Calculated properties

compound & symmetry & system & method & remark & surface energy per unit area [J/m2] \\
\hline
(11-20)-oriented InTi2 surface & P63/mmc, No. 194 & slab thickness = 4.7 Å & r2SCAN & - & 1.6 \\
(110)-oriented L10 FeNi surface & P4/mmm, No. 123 & slab thickness = 8.7 Å & r²SCAN+rVV10 & doubtful: it includes the strain energy of another functional's geometry & 2.9 \\
(11-20)-oriented NiHfP surface & P63/mmc, No. 194 & slab thickness = 7.4 Å & r2SCAN & - & 2.3 \\
(010)-oriented InZnGeAs3 surface & Cm, No. 8 & slab thickness = 8.2 Å & MACE-MPA-0 (machine-learned potential) & - & 0.4 \\
YWO4 & Cmmm & (010) surface, 13.8 Å film & HSE06 & doubtful: it includes the strain energy of another functional's geometry & 0.6 \\
(110)-oriented Pt4Rh4V surface & I4/mmm, No. 139 & slab thickness = 11.5 Å & PET-OMat-S (machine-learned potential) & - & 2.0 \\
(110)-oriented Mg2SeTe surface & P4/mmm, No. 123 & slab thickness = 14.3 Å & HSEsol & doubtful: it includes the strain energy of another functional's geometry & 0.3 \\
(100)-oriented Pt5W surface & Cmmm, No. 65 & slab thickness = 5.8 Å & PBEsol & - & 2.6 \\
KICl2 & C2/c & (001) surface, 17.3 Å film & LDA & doubtful: it includes the strain energy of another functional's geometry & 0.1 \\
(10-10)-oriented In3IrCa3Ge2 surface & P-62m, No. 189 & slab thickness = 12.6 Å & PET-OMAD-S (machine-learned potential) & - & 0.9 \\
Co2Pt & Pnma & (100) surface, 5.1 Å film & PBEsol & - & 2.6 \\
(100)-oriented Sc4CNO2 surface & I4/mmm, No. 139 & slab thickness = 6.7 Å & HISS & doubtful: it includes the strain energy of another functional's geometry & 1.3 \\
(010)-oriented Sn6CuLa2 surface & Amm2, No. 38 & slab thickness = 8.9 Å & LDA & doubtful: it includes the strain energy of another functional's geometry & 0.9 \\
(10-10)-oriented Ga6RhSr2 surface & P-3m1, No. 164 & slab thickness = 20.8 Å & r2SCAN & doubtful: it includes the strain energy of another functional's geometry & 0.5 \\
CrCu8 & I4/mmm & (001) surface, 5.4 Å film & PBEsol & - & 1.8 \\
(001)-oriented InBiO3 surface & Pnma, No. 62 & slab thickness = 8.4 Å & r²SCAN+rVV10 & - & 1.1 \\